DFT results

DFT (LDA) predicts that Ba2ZrTiO6 in #99 (uniaxial strain ∥ [100]: -2%) has an E_strain of 4.568 meV per atom and an applied uniaxial stress (σ > 0 for tension) of -5.566 GPa.